amorphous Ta51Mg25Hf24 oxide
functional: r2SCAN with HSE06's shift
remark: a learned potential made the glass
computed Tauc gap: 4.83 eV
refractive index at 633 nm: 2.059

melt-quenched amorphous (Nb0.61Ta0.39)2O5
functional: r2SCAN with HSE06's shift
remark: a learned potential made the glass
computed Tauc gap: 4.28 eV

melt-quenched amorphous titanium silicon tantalum oxide (Ti0.51Si0.35Ta0.14O2.07)
functional: r2SCAN with HSE06's shift
remark: a learned potential made the glass
computed Tauc gap: 4.47 eV
refractive index at 633 nm: 1.928

melt-quenched amorphous hafnium yttrium oxide (Hf0.56Y0.44O1.78)
functional: r2SCAN with HSE06's shift
remark: a learned potential made the glass
computed Tauc gap: 5.50 eV
refractive index at 633 nm: 2.044

melt-quenched amorphous aluminum zirconium barium silicon oxide (Al0.7Zr0.12Ba0.11Si0.07O1.54)
functional: r2SCAN with HSE06's shift
remark: a learned potential made the glass
computed Tauc gap: 5.67 eV
refractive index at 633 nm: 1.717

melt-quenched amorphous Si32.7Ba2.3Al1.9B1.9O36N25
functional: r2SCAN with HSE06's shift
remark: a learned potential made the glass
computed Tauc gap: 4.97 eV
refractive index at 633 nm: 1.729

melt-quenched amorphous hafnium zirconium yttrium oxide (Hf0.52Zr0.31Y0.17O1.915)
functional: r2SCAN with HSE06's shift
remark: a learned potential made the glass
computed Tauc gap: 5.25 eV
refractive index at 633 nm: 2.118

melt-quenched amorphous Si22.8Ba13.2Al4O50.4N9.6
functional: r2SCAN with HSE06's shift
remark: a learned potential made the glass
computed Tauc gap: 5.22 eV
refractive index at 633 nm: 1.698

melt-quenched amorphous HZO (Zr:Hf = 78:22)
functional: r2SCAN with HSE06's shift
remark: a learned potential made the glass
computed Tauc gap: 4.97 eV
refractive index at 633 nm: 2.224

melt-quenched amorphous zinc tin tungsten oxide (Zn0.48Sn0.33W0.19O1.71)
functional: r2SCAN with HSE06's shift
remark: a learned potential made the glass
computed Tauc gap: 3.45 eV
refractive index at 633 nm: 2.053

melt-quenched amorphous Hf21.6La10.4Si6.6O40.6N20.9
functional: r2SCAN with HSE06's shift
remark: a learned potential made the glass
computed Tauc gap: 3.86 eV
refractive index at 633 nm: 2.224

melt-quenched amorphous Hf29.9Ba5.2Al1.8O53.6N9.5
functional: r2SCAN with HSE06's shift
remark: a learned potential made the glass
computed Tauc gap: 4.01 eV
refractive index at 633 nm: 2.120